First-principles data

Formula	Space group	Functional	Remark	Result
SrFI	P4/nmm, no. 129	PBEsol	doubtful	harmonic mean of the directional hole effective masses 0.839 m_e
ZrVN2	P-3m1	SevenNet-l3i5 (machine-learned potential)	-	volume 10.8 Å³/atom